PBEsol+DMFT run on Pd6Ge2S (space group P-62m), Mn_Pd (4-fold site), x_Mn = 16.7% finished: largest lasting magnetic moment of any d shell in the paramagnetic regime = 2.254 μB, largest instantaneous d-electron local moment = 2.787 μB
PBEsol+DMFT run on VMo2CrO6 (space group R3), neutral Mo interstitial, 40-atom cell finished: largest lasting magnetic moment of any d shell in the paramagnetic regime = 1.905 μB, largest instantaneous d-electron local moment = 2.353 μB
PBEsol+DMFT run on Fe2Pt2Ni7 (space group C2/m) finished: largest lasting magnetic moment of any d shell in the paramagnetic regime = 2.455 μB, largest instantaneous d-electron local moment = 2.717 μB
PBEsol+DMFT run on RbMgCrF6 (space group No. 149), K-for-Rb substitution, with 16.7% potassium finished: largest lasting magnetic moment of any d shell in the paramagnetic regime = 2.929 μB, largest instantaneous d-electron local moment = 3.012 μB